First-principles data

Q: What does HSE06 ΔSCF on r2SCAN+rVV10 geometries give for an N atom (bonded to 2 C and Hf, and to Zr of the surface; one of 2 alike) of intact adsorbed HfCp(NMe2)3 on clean (-111)-oriented monoclinic ZrO2 surface (coverage 0.75 × 10¹⁴ cm⁻²) (remark: not checked against measurements)?
A: The core-level N 1s binding-energy shift (relative to N bonded to 2 C and Hf in gaseous HfCp(NMe2)3) is -0.07 eV.

Q: What does ωB97M-V//ωB97X-D3(BJ) give for the gas-phase dissociative ionization e⁻ + CH2(SiMe3)2 → CH2SiMe3⁺ (rearranged) + SiMe3 + 2 e⁻ (parent molecule: bis(trimethylsilyl)methane) (remark: not checked against measurements)?
A: The thermochemical threshold energy at 0 K is 10.38 eV.

Task: estimate the r2SCAN-D4//ωB97X-D3(BJ) result for the gas-phase dissociative ionization e⁻ + HfCp(NH2) → Hf(NH2) + Cp⁺ + 2 e⁻ (remark: not checked against measurements).
Answer: thermochemical threshold energy at 0 K 12.52 eV

Q: What does ωB97X-D3(BJ) give for the homogeneous gas-phase protolytic reaction between AlH(CH3)2 and CH3OH producing Al(CH3O)(CH3)2 and H2?
A: The reaction entropy at 298 K and 1 bar is -39.8 J/(mol K) and the zero-point contribution to the reaction enthalpy is -13.5 kJ/mol.

Q: What does transition-state theory on rev-vdW-DF2//r2SCAN+rVV10 give for RuO4 adsorbed on a full inhibitor layer of butanethiol (bound by BuSH → C4H9S* + ½ H2; 5.7 per nm²) on clean Ru(0001) surface (cell footprint 1.57 nm², gas pressure set to 10 Pa) (remark: not checked against measurements; each molecule is taken to wait as the bound ion; it binds more strongly between the inhibitors; the adsorbed precursor is ionized, so this holds only at about one per cell; with estimated vibrations)?
A: The log10 of the equilibrium fractional coverage by the intact molecule, ignoring reactions (250 °C) is -2.7.

Task: estimate the HSE06 result for an O vacancy in a stack of amorphous ZrO2 between Pt(111) electrodes (3.9 Å from the electrode's outer plane at interface 1, in the amorphous ZrO2, at a site bonded to 3 Zr, 9.9×10¹³ per cm²) (remark: one site in one model; includes another atom's leaving its site; run without spin).
Answer: number of Bader electrons that the electrode gains from the defect 0.87 and shortest distance across the vacancy, Zr-Zr 3.60 Å

Task: estimate the transition-state theory on ωB97M(2)//PBE0-D3(BJ) result for the gas-phase reaction Zr(MeCp)2Me(OMe) + H2O → Zr(MeCp)2(OH)(OMe) + CH4 (remark: not checked against measurements; the barrier from the reactants' complex may be much higher).
Answer: log10 of the rate per molecule in s⁻¹ under 100 Pa of the co-reactant (200 °C) -3.7, log10 of the rate per molecule in s⁻¹ under 100 Pa of the co-reactant (300 °C) -2.7 and log10 of the rate per molecule in s⁻¹ under 100 Pa of the co-reactant (400 °C) -2.0

Task: estimate the optB88-vdW//r2SCAN+rVV10 result for the reaction [C2H5O]* + Ru(EtCp)2 → EtCp* + [C2H5O]Ru(EtCp) (Ru(EtCp)2 = bis(ethylcyclopentadienyl)ruthenium) at a full inhibitor layer of ethanol (bound by EtOH → C2H5O* + ½ H2; 4.7 per nm²), less one molecule per cell, on clean Cu(111) surface (1.48 nm² periodic slab model) (remark: not checked against measurements).
Answer: reaction energy (from the separated reactants to the separated products) 1.96 eV

Q: What does HSE06-D3(BJ)//r2SCAN+rVV10 with a CCSD(T) cluster correction give for the etch step (*O)2SiF2 + HF(g) → (*O)SiF3 + *OH (HF breaking the Si-O back bond; once the site has reacted with 1 HF) on SiO2(101) (α-cristobalite, 4.9 F/nm²) (lateral cell size: 1.63 nm²) (remark: r2SCAN+rVV10 missed its lab check on barriers)?
A: The activation barrier (from the adsorbed state) is 1.28 eV, the transition-state energy (relative to the separated reactants) is 1.13 eV, the reverse barrier is 1.26 eV and the overall barrier (largest rise from any state to a later one) is 1.28 eV.

Task: estimate the PBE0-D3(BJ)//ωB97X-D3(BJ) result for the gas-phase dissociative electron attachment e⁻ + Fe(CO)3(CNMe) → Fe(CO)3 + CNMe⁻ (as loosely held pieces) (CNMe: methyl isocyanide) (remark: not checked against measurements; a ground state's spin is unsure).
Answer: thermochemical threshold energy at 0 K 1.96 eV

Q: What does r2SCAN give for polar orthorhombic (Pca21) HfO2 with Ca on 3.12% of the cation sites and compensating vacancies on 1.56% of the O sites ((111) film at +1% biaxial strain, one quasi-random Hf31CaO63 cell, uniform polarization reversal with the polar and spacer layers swapping roles) (remark: not checked against measurements)?
A: The energy of the reversed state relative to the start, with the dopants left in place is 13.2 meV per formula unit and the spontaneous polarization (half the charge switched along c) is 46.3 μC/cm².

Q: What does HSE06 on r2SCAN geometries give for an In atom (bonded to 5 O; 3.53 Å from the defect) at an O vacancy (charge 0; the missing O was bonded to 3 In; nearest metals In at 1.5 Å, In at 1.9 Å, In at 2.6 Å, In at 3.0 Å and In at 3.5 Å) in amorphous In-Ga-Zn oxide (In:Ga:Zn = 10:1:1) (remark: such values missed their lab check, which had only other elements; a learned potential made the glass)?
A: The quadrupole coupling C_Q of ¹¹⁵In is -285 MHz.